Simulation summary

We ran r2SCAN+U on monoclinic V4O5F (space group C2, #5) and found that its E_form is -2.53 eV/atom. We ran PBE on tetragonal Cs2Ge2SiSe5 (space group P-42_1m, #113) and found that its mean atomic volume is 37.5 Å^3/atom. When orthorhombic MgNiBr6 (space group Pnn2, #34) is calculated with r2SCAN+rVV10, the E_form is -0.77 eV/atom. We ran PBE force theorem on LuMn4Ge2 (space group P42/mnm) (transition: Néel) and found that its Weiss constant θ from force-theorem J_ij is -562 K.